DFT-PBEsol gives SrHOI (P6₃mc, #186) ((0001) plane strained biaxially by -3%) a total (electronic + ionic) dielectric constant of 7. SCAN+rVV10 gives LiBeZrAu (F-43m) an atomic volume of 15 Å3/atom. DFT-HSE06 gives InY₂Ge (Amm2, #38) a computed VBM–CBM gap of 0.0 eV. optB88-vdW gives BeLiNaS₂ (Ima2, #46) (remark: doubtful) an orientationally averaged effective hole mass (harmonic average) of 1.138 m_0.